Simulation summary

Within r2SCAN, rhombohedral Yb(OH)$_{3}$ (space group R$\bar{3}$) is found to have a fully spin-polarised energy range at the top of the valence band of 0.61 eV and an absolute difference between majority- and minority-spin CBM energies of 3.64 eV.

monoclinic Ni$_{5}$O$_{4}$(AsO$_{4}$)$_{2}$ (space group C2) was studied in r²SCAN+U, where its fully spin-polarised energy range at the top of the valence band equals 0.51 eV and its absolute difference between majority- and minority-spin CBM energies equals 0.58 eV.

Within r²SCAN+U, monoclinic CeMoBO$_{6}$ (space group P2$_{1}$/c) is found to have a fully spin-polarised energy range at the top of the valence band of 2.55 eV and an absolute difference between majority- and minority-spin CBM energies of 0.04 eV.

Within r²SCAN+U, monoclinic Ca$_{6}$AlCr$_{3}$Si$_{6}$O$_{24}$ (space group C2/c) is found to have a fully spin-polarised energy range at the top of the valence band of 0.05 eV and an absolute difference between majority- and minority-spin CBM energies of 0.04 eV.